{"formula": "SrNbF6", "sg": "R-3m", "xc": "HSE06 hybrid DFT", "calculated energy gap [eV]": 2.27}
{"formula": "BeGa2SiN4", "sg": "Pc, no. 7", "xc": "HSE06 hybrid DFT", "calculated energy gap [eV]": 5.08}